According to Boltzmann equation in the hybrid HSE06, with Pt's mass set to 72.6, CuPtF6 in P-1 (temperature: 300, mass of: Pt, mass: 72.6) has a mean relative phonon linewidth at 300 K (BTE, HSE06, one element's mass changed) of 4.54 %, a coherence fraction κ$_C$/κ$_L$ at 300 K (HSE06 phonon BTE, one element's mass changed) of 11.79 %, a four-phonon scattering fraction for heat-carrying phonons at 300 K (BTE, HSE06, one element's mass changed) of 11.6 % and a MFP above which phonons carry half of the heat at 300 K (HSE06 Boltzmann transport, mass of one element altered) of 8.8 nm.